| crystal | space group | case | method | remark | result | expt. |
|---|---|---|---|---|---|---|
| Sr6AsN | C2/m, monoclinic | -3% axial strain in the [100] direction | r2SCAN | without LO-TO splitting | highest phonon wavenumber at q = 0 (without LO–TO splitting) 285 cm^-1 | - |
| rock-salt ZrC | - | +1.5% (110) biaxial strain | r2SCAN | - | crystallographic density D_x 6.411 g cm⁻³; ⟨d_NN⟩ 2.365 Å; minimum distance from C to its nearest neighbors 2.365 Å; longest C bond length in the first coordination shell 2.391 Å; ε_zz (z normal to the (110) plane) -0.730 % | unstrained ZrC (Fm-3m): density 6.7 g/cm³ (ceramic, bulk density) |
| ScHf4Ti | Amm2, orthorhombic | -1.2% (100) biaxial strain | PBEsol | - | atomic volume 21 Å^3/atom | - |
| Pb4SeS2Te | C2/m, monoclinic | - | r2SCAN | doubtful | hole effective mass m_h* harmonically averaged over directions 0.143 m₀ | - |
| InAl3N3P | Pm, monoclinic | -1.5% (001) biaxial strain | r2SCAN | - | strain energy 6.064 meV/atom; average in-plane stress (σ_xx + σ_yy)/2 (tensile > 0) -4.659 GPa | - |
| MgO | Fm-3m | +4.5% shear strain between [001] and [110] | r2SCAN | - | softest optical mode frequency at q = 0 (negative if unstable) 396.0 cm^-1; mean high-frequency relative permittivity 3.002; mean long-wavelength refractive index 1.733 | unstrained MgO (NaCl type, Fm-3m): electronic permittivity 2.95 (infrared reflectivity oscillator fit); unstrained MgO (periclase, Fm-3m): refractive index 1.735 (at 589 nm) |
| RuAuZnSn | F-43m, cubic | - | r2SCAN+SOC | - | density of states within about 0.2 eV of the Fermi energy 0.710 states/eV per atom; mean Fermi speed 4.676 10⁵ m/s | - |
| InNbO4 | C2/m, monoclinic | cell parameters taken from GaNbO4 | HSE06 | - | calculated lowest direct bandgap 5.520 eV | - |
| Sr4ZnIn | P4/mmm, tetragonal | +2.4% axial strain in the [001] direction | LDA | - | atomic volume 34 Å^3/atom | - |
| BaCuGa2 | R-3m, rhombohedral | - | PET-OMat-S (machine-learned potential) | without LO-TO splitting | highest phonon wavenumber at q = 0 (without LO–TO splitting) 179 cm^-1 | - |
| Ba2AgCuAl6 | R-3m, rhombohedral | - | r2SCAN+rVV10+SOC | - | density of states within about 0.2 eV of the Fermi energy 0.320 states/eV per atom | - |
| HfZrPt2Se4Te4 | Cm, monoclinic | - | HSE06+D3(BJ) | - | atomic volume 24 Å^3/atom | - |
| 1T-HfS2 | P-3m1, trigonal | -4.5% [11-20] uniaxial strain, lateral dimensions fixed | rev-vdW-DF2 | - | strain energy 22.57 meV/atom; uniaxial stress (tension positive) -7.478 GPa | - |
| In5GaAsP3Sb2 | P1, triclinic | - | MACE-MPA-0+D3(BJ) (machine-learned potential) | - | atomic volume 28 Å^3/atom | - |
| TiCuB | Cmcm, orthorhombic | -0.75% (001) biaxial strain | PBEsol | - | atomic volume 11 Å^3/atom | - |
| AlNb2MoW2 | C2/m, monoclinic | - | PET-MAD-S 1.6 (machine-learned potential) | - | shear sound speed (polycrystalline) 2.490 km/s; elastic Debye temperature θ_D 327.9 K | - |
| Pb2HgS2Se | P1 | - | HSE06 | - | calculated band-gap energy 1.2 eV | - |
| Zr3NiCu2Al3 | P-62m, hexagonal | - | HSE06 | - | calculated band-gap energy 0.0 eV | - |
| Ba2MnO3 | Immm | on the lattice of Sr2MnO3 | r2SCAN | - | net spin moment 0.5 μ_B/atom | - |
| V2SiGe | P21 | - | rMGGAC | doubtful: the run may have ended in a false, metastable or unconverged electronic or spin state | density of states within about 0.4 eV of the Fermi energy 0.550 states/eV per atom | - |
| NiAs-type BaO | P63/mmc | - | AM05 | - | calculated lowest direct bandgap 2.470 eV | BaO (NaCl type, Fm-3m): smallest direct gap 3.98 eV (single crystal, 2 K, direct gap at X point) |
| MgCdZn2O4 | R3m | - | optB88-vdW | - | calculated lowest direct bandgap 0.475 eV | - |
| Al2In2SnO8 | C2/m, monoclinic | - | PBEsol | doubtful | hole effective mass m_h* harmonically averaged over directions 3.568 m₀ | - |
| InAl4N5 | I-4m2, tetragonal | - | PBEsol | - | heat of formation -1.1 eV/atom | - |